Computed values

We ran r2SCAN+rVV10 on tetrakis(dimethylamido)hafnium adsorbed on a full inhibitor layer of diethyl sulfide (bound by Et2S → C2H5S* + C2H5*; 2.5 per nm²) on bare (0001) face of ruthenium (1.57 nm² periodic slab model) and found that its shortest distance from the molecule's Hf to an inhibitor's H is 3.24 Å, its height of the precursor's Hf above the undisturbed layer's top heavy atom is 2.6 Å and its net Bader charge of the adsorbed molecule is 0.01 e.

When Si2H6 adsorbed on Ni/Si-terminated NiSi(010) (axes b < a < c) is calculated with detailed balance with unit sticking on r2SCAN+rVV10//rev-vdW-DF2 (remark: the same calculation in rev-vdW-DF2 missed its lab check on binding energies), the log10 of the desorption rate constant in s⁻¹ (200 °C) is 4.8, the log10 of the desorption rate constant in s⁻¹ (300 °C) is 6.8 and the log10 of the desorption rate constant in s⁻¹ (400 °C) is 8.2.

We ran r2SCAN+rVV10 on the reaction [C5H5N]H* + Hf(NMe2)4 → [C5H5N]Hf(NMe2)3* + HNMe2 (Hf(NMe2)4 = tetrakis(dimethylamido)hafnium) at a full inhibitor layer of pyridine (bound by pyridine + H* → C5H6N*; 1.4 per nm²), less one molecule per cell, on amorphous TiO2 with 4.1 OH per nm² (1.46 nm² cell) (remark: not checked against measurements; a product has no bond to the surface, and might desorb; one patch of a glass that a learned potential made) and found that its reaction energy (from the separated reactants to the adsorbed products) is -1.67 eV and its reaction energy (from the separated reactants to the separated products) is -0.65 eV.

When P on Ga's site in wurtzite GaN in P63mc (charge +2, C3v symmetry) is calculated with PBEsol at r2SCAN's lattice, the mean distance from P to 4 N neighbours (for the defect's P) is 1.705 Å.

We ran rev-vdW-DF2 on the reaction NCHO* → NCO* + H* on Cu(111) (remark: not checked against measurements) and found that its reaction energy (each species adsorbed separately) is -0.45 eV.

We ran transition-state theory on HSE06-D3(BJ)//r2SCAN+rVV10 on the reaction O-H* + HfCl4 → O-HfCl3* + HCl at a full inhibitor layer of aniline (bound by aniline + OH* → C6H6N* + H2O; 3.6 per nm²), less one molecule per cell, on wurtzite CoO(0001) with 5.7 bridging OH per nm² (a model of cobalt's native oxide) (1.40 nm² cell, gas at 10 Pa) (remark: not checked against measurements; from a constrained structure, not a true saddle; the true top may be higher; with estimated vibrations) and found that its log10 of the net rate per site in s⁻¹, ignoring competing reactions (150 °C) is -0.3, its log10 of the net rate per site in s⁻¹, ignoring competing reactions (250 °C) is 2.2 and its log10 of the net rate per site in s⁻¹, ignoring competing reactions (350 °C) is 3.7.

We ran r2SCAN+rVV10 on the reaction H* + H* → H2(g) (recombinative desorption) with one atom from each of two neighbouring top atoms that aren't dimerised (SiH-H and SiH-H) on H-covered Si(001)-2×1 (2.36 nm² cell) and found that its zero-point correction to the activation barrier is -0.10 eV and its zero-point correction to the reaction energy (to the separated products) is -0.14 eV.

We ran r2SCAN+SOC on cubic ScPd in Pm-3m (remark: not checked against measurements) and found that its electron-phonon coupling constant λ is 0.339, its transport electron-phonon coupling constant λ_tr is 0.444 and its logarithmic average phonon energy ω_log is 11.2 meV.

When an O atom (bonded to 4 In; to 3 In and 1 Zn without the defect; 2.81 Å from the defect) at interstitial H (charge -1; as a hydroxyl; nearest metals Zn at 2.3 Å, In at 2.6 Å, Zn at 2.9 Å, In at 2.9 Å and Ga at 2.9 Å) in amorphous InGaZnO4 with a low mass density of 5.53 g cm⁻³ is calculated with LAK on r2SCAN geometries (remark: such values missed their lab check; a learned potential made the glass; metals trap two of the electrons, and in HSE06 such forms are almost never as stable as charge +1), the quadrupole coupling C_Q of ¹⁷O is 2.23 MHz.

We ran LDA on polar o-HfO2 with 3.12% of the cations replaced by Mg and 1.56% of the O sites left vacant as compensation ((001) film, +3% biaxial strain, Hf31MgO63 SQS cell, homogeneous polarization switching via the tetragonal phase) (remark: not checked against measurements; the tetragonal structure is no minimum here, so the path may pass by others) and found that its energy of the reversed state relative to the start, with the dopants left in place is 8.0 meV per formula unit and its spontaneous polarization (half the charge switched along c) is 43.3 μC/cm².

When In replacing B at the coherent twin interface with (111) twin plane in cubic BAs (boron arsenide) in F-43m (rotation twin, q = 0, ΔE = E(defect at twin) − E(defect in bulk)) is calculated with r2SCAN (VASP) (remark: not checked against measurements), the site energy (1.1 Å from the fault's middle towards the anion face, in hexagonal stacking) is -0.156 eV, the site energy (1.7 Å from the fault's middle towards the cation face, in cubic stacking) is -0.121 eV, the site energy (3.8 Å from the fault's middle towards the anion face, in cubic stacking) is 0.036 eV, the site energy (4.5 Å from the fault's middle towards the cation face, in cubic stacking) is 0.007 eV and the site energy (6.6 Å from the fault's middle towards the anion face, in cubic stacking) is 0.001 eV.

We ran PBE0-D3(BJ) on r2SCAN+rVV10 geometries on one H2 molecule in amorphous hydrogenated carbon (a-C:H) containing 36 at.% hydrogen (C96H54 model) (bottleneck of one cell, d(center–nearest atom) = 1.69 Å in the unperturbed host, guest–host d_min = 1.77 Å for H···H) (remark: the same calculation in r2SCAN+rVV10 missed its lab check on average over such films; the glass is a bond-switching model) and found that its barrier to permeation (highest point of the easiest path through the glass, relative to the free gas) is 0.51 eV and its barrier to diffusion (highest point of the easiest path through the glass, relative to the lowest site) is 0.64 eV.

When the transition-state structure for vapor-phase formation of MoO2(OH)Br and SiBr(OSiH3)3 from MoO2Br2 and Si(OH)(OSiH3)3 (singlet path; second reactant: a molecular model of a lone silanol; surface modeled: silica) is calculated with ωB97X-D3(BJ), the Mo-Br distance (breaking bond) is 2.73 Å, the Mo-Br Mayer bond order (breaking bond) is 0.49, the Si-O distance (breaking bond) is 2.32 Å, the Si-O Mayer bond order (breaking bond) is 0.20, the Mo-O distance (forming bond) is 1.98 Å and the Mo-O Mayer bond order (forming bond) is 0.62.

We ran r2SCAN-D4//ωB97X-D3(BJ) on the gas-phase dissociative electron attachment e⁻ + SnO2 → SnO⁻ + O (remark: not checked against measurements) and found that its thermochemical threshold energy at 0 K is 1.84 eV.

When an S atom (bonded to H and C, and to Hf of the surface; donating an H bond to O) of intact adsorbed EtSH on monoclinic HfO2(-111) hydroxylated to 2.3 bridged and 2.3 terminal OH groups/nm² (θ = 0.76 nm⁻²) is calculated with r2SCAN ΔSCF on r2SCAN+rVV10 geometries (remark: not checked against measurements), the core-level S 2p3/2 binding-energy shift (relative to S bonded to H and C in gaseous EtSH) is -1.00 eV, the initial-state part of the S 2p3/2 shift (relative to S bonded to H and C in gaseous EtSH) is 0.65 eV and the final-state (screening) part of the S 2p3/2 shift (relative to S bonded to H and C in gaseous EtSH) is -1.65 eV.

We ran RPBE on V_Al-V_Zr divacancy in tetragonal Al3Zr (zirconium trialuminide) in I4/mmm (ZrAl3 prototype, tI16) (remark: the same calculation in r2SCAN missed its lab check on diffusion in compounds; a lower path may exist) and found that its migration barrier (in the basal plane) is 2.05 eV, its activation energy of diffusion, formation plus migration (in the basal plane, stoichiometric crystal at 300 °C) is 4.76 eV, its migration barrier counted from the lowest metastable state on its path (in the basal plane) is 1.95 eV, its migration barrier (along c) is 2.70 eV, its activation energy of diffusion, formation plus migration (along c, stoichiometric crystal at 300 °C) is 5.41 eV and its migration barrier counted from the lowest metastable state on its path (along c) is 2.38 eV.

When interstitial Al in wurtzite AlN in P63mc (charge +1, Cs symmetry, local vibrational mode: the only one, mostly of atoms other than the defect's Al) is calculated with r2SCAN (remark: may lie within the host's longitudinal optical band), the harmonic wavenumber is 913 cm-1 and the harmonic wavenumber (72-site cell) is 903 cm-1.

We ran r2SCAN+rVV10 on the fluorinated wurtzite ZnO(0001) surface with 5.6 bridging F atoms per nm², following uptake of 5.5 HF molecules per nm² (in-plane supercell area: 1.08 nm2) (remark: a rebuilt layer, which a real surface needn't reach; from a provisional projection; the polar slab has an unscreened field) and found that its mean F-Zn ICOHP (added F bonded to 3 Zn) is -1.06 eV and its mean F-Zn bond order ICOBI (added F bonded to 3 Zn) is 0.12.

We ran RPBE//rev-vdW-DF2 on HN(CH3)2* on TiSi2(131) (C54 phase, Si/Ti termination, cell with a < b < c) (remark: the same calculation in rev-vdW-DF2 missed its lab check) and found that its adsorption energy (negative if bound) is -0.93 eV and its formation energy (against CH4(g), NH3(g) and H2(g)) is 1.26 eV.

We ran r2SCAN on r2SCAN+rVV10 geometries on a surface O atom (bonded to 3 Y; 0.3 Å below the surface's top heavy atom; one of 12 alike) of bare bixbyite Y2O3(111) and found that its Bader charge of O (ground state) is -1.45 e, its Bader charge of O (with the core hole, counting its charge) is -0.85 e and its range of the initial-state O 1s shifts over the like atoms (highest less lowest) is 0.52 eV.

When the gas-phase dissociative electron attachment e⁻ + TaPhF4 → TaPhF3⁻ + F is calculated with r2SCAN-D4//ωB97X-D3(BJ) (remark: not checked against measurements), the thermochemical threshold energy at 0 K is 5.10 eV.

We ran rev-vdW-DF2 on CH3CH2CH* dissociation to CH3CH2C* + H* at the (110) surface of molybdenum (remark: not checked against measurements) and found that its reaction energy (each species adsorbed separately) is -0.74 eV.

We ran DD-PBE0 on hydrogen interstitial defect in a-In-Zn-O, In/Zn = 2/1 (168-atom cell, configuration 5) (remark: a learned potential made the glass; the activation energy is too high, to judge by measurements) and found that its long-range migration barrier from the deepest site (charge +1) is 1.38 eV.

We ran r2SCAN+rVV10 on the removal of one surface atom as GaF3(g) on reconstructed fluorinated β-Ga2O3(010) with terminal and bridging F after adsorption of 2.9 HF/nm² (in-plane supercell area: 1.37 nm2) (remark: not checked against measurements; a rebuilt layer, which a real surface needn't reach; an upper bound) and found that its removal energy (at the easiest site found, with any ligands taken from the surface) is 4.13 eV.